Formula	Symmetry	Case	Theory	Result
CHf$_2$In MAX phase	P6$_3$/mmc	at 12 gigapascals	DFT-r2SCAN	DOS near E$_F$ (about ±0.2 eV) 0.227 states/eV per atom
tetragonal CuMg$_2$Zr	I4/mmm	-	DFT (LDA)	DOS near E$_F$ (about ±0.2 eV) 0.495 states/eV per atom
trigonal AsCdSb	P3m1	-	optB86b-vdW	DOS near E$_F$ (about ±0.2 eV) 0.389 states/eV per atom; average band velocity magnitude at E$_F$ 8.054 10⁵ m/s
rhombohedral Al$_3$Ga$_2$N$_3$P$_2$	R3m	at 2.5 gigapascals	DFT-HSE06	DOS near E$_F$ (about ±0.2 eV) 0.031 states/eV per atom
LaTi2Ga2	I4/mmm	on the lattice of LaSc2Ga2	DFT-r2SCAN	DOS near E$_F$ (about ±0.2 eV) 0.898 states/eV per atom; spin polarisation in the vicinity of the Fermi level 11.16 %; maximum local spin moment 1.024 μ_B
CSZr$_2$ MAX phase	-	+3% (10-10) biaxial strain, out-of-plane dimension fixed	AM05	DOS near E$_F$ (about ±0.2 eV) 0.222 states/eV per atom
BaMg4Pb2Si	P4/mmm	-	DFT-r2SCAN	DOS near E$_F$ (about ±0.2 eV) 0.238 states/eV per atom
tetragonal Al$_5$NiPd$_4$	P4/mmm	lattice parameters set to NiCu$_4$Al$_5$ values	DFT (LDA)	DOS near E$_F$ (about ±0.2 eV) 0.315 states/eV per atom